DFT results

At the optB88-vdW//r2SCAN+rVV10 level, the reaction Ru(tmm)(CO)3 → Ru(tmm)(CO)2* + CO* (Ru(tmm)(CO)3 = tricarbonyl(trimethylenemethane)ruthenium) at a full inhibitor layer of CF3COOH (bound by CF3COOH → C2O2F3* + ½ H2; 6.1 per nm²), less one molecule per cell, on Cu(111) (clean surface) (simulation cell cross-section 1.48 nm²) (remark: not checked against measurements; a surface atom is drawn up, over an unknown barrier; the inhibitors move aside, over an unknown barrier) shows a reaction energy from the separated reactants to the adsorbed products of 0.47 eV.
According to rev-vdW-DF2, the reaction Mo(CH2CHCH2)Cp(CO)* → MoCp(CO)* + CH2CHCH2* on Mo(111) (remark: this method puts whole depositions too far uphill) has a reaction energy at infinite separation of the adsorbed species of -0.19 eV.
According to optB88-vdW//rev-vdW-DF2, the reaction Ru(cyclo[CCHCHCHCHCH])* → Ru* + cyclo[CCHCHCHCHCH]* on Ru(0001) (remark: this method puts whole depositions too far uphill) has a reaction energy at infinite separation of the adsorbed species of 0.10 eV.
According to ωB97M-V//r2SCAN+rVV10 with a CCSD(T) cluster correction, the etch step (*Si)Ge(OH)3 → *Si(OH) + Ge(OH)2(g) (Ge(OH)2 leaving) on H-terminated Si(111) with one H per top-layer Si atom (1.15 nm^2 surface supercell) (remark: r2SCAN+rVV10 missed its lab check on desorption) has a ΔE_rxn (to separated products) of 0.49 eV and an E_des of the gaseous product of 0.41 eV.
According to optB88-vdW//r2SCAN+rVV10, the reaction GeH4 → GeH3* + H* (with the H going to the surface's O, opening one of the surface's Si-O bonds) on methylated amorphous SiO2 as a model for SiOCH, with 2.8 Si–CH3 nm⁻² and 1.4 OH nm⁻² (simulation cell cross-section 1.45 nm²) (remark: not checked against measurements; one patch of a glass that a learned potential made; the slab may have a lower form) has a ΔEr for forming the adsorbed products from the non-interacting reactants, with the surface annealed of 0.30 eV.
At the r2SCAN+rVV10//rev-vdW-DF2 level, H atom transfer from adsorbed CH2CHCHCH to the Si-terminated C54-TiSi2(111) surface, leaving CHCHCHCH* (remark: not checked against measurements; the surface itself rearranges) shows a reaction energy at infinite separation of the adsorbed species of 0.14 eV.
At the r2SCAN+rVV10//rev-vdW-DF2 level, the elementary step Ir(CH2CHCH2)* + O* → Ir(CH2CCH2)* + OH* on Ir(111) (remark: this method puts whole depositions too far uphill) shows a reaction energy at infinite separation of the adsorbed species of 0.60 eV.
At the rev-vdW-DF2//r2SCAN+rVV10 level, the reaction Ru(cymene)(chd) → RuC16H20* + H* + H* (in which further bonds part too; Ru(cymene)(chd) = (1,3-cyclohexadiene)(p-cymene)ruthenium) on W(110) (clean surface) (simulation cell cross-section 1.13 nm²) (remark: not checked against measurements; other bonds change too) shows a ΔEr for forming the adsorbed products from the non-interacting reactants, with the surface annealed of -6.39 eV.